r2SCAN+rVV10 predicts that BaSe3Si (space group C2/m, no. 12) has an enthalpy of formation of -1.33 eV/atom.
r²SCAN predicts that Cu6LaPd6 (space group Immm, no. 71) has an enthalpy of formation of -0.34 eV/atom.